Calculated properties

With r²SCAN+rVV10//rev-vdW-DF2, we obtain for the adsorbate reaction NH* + O* ⟶ OH* + N* on the (101̄1) surface of ruthenium (remark: the same calculation in rev-vdW-DF2 missed its lab check) a ΔE‡ from the separately adsorbed reactants of 1.49 eV.